DFT results

* MnFeAl2(010) surface in Pmmm, terminated by MnFe over 2 Al: r²SCAN electron work function 3.99 eV
* ordered Ga0.25Al0.75N(10-1) surface in Cm, terminated by Al2N2 over GaAlN2, from the bulk band edges: r²SCAN ionization energy 6.09 eV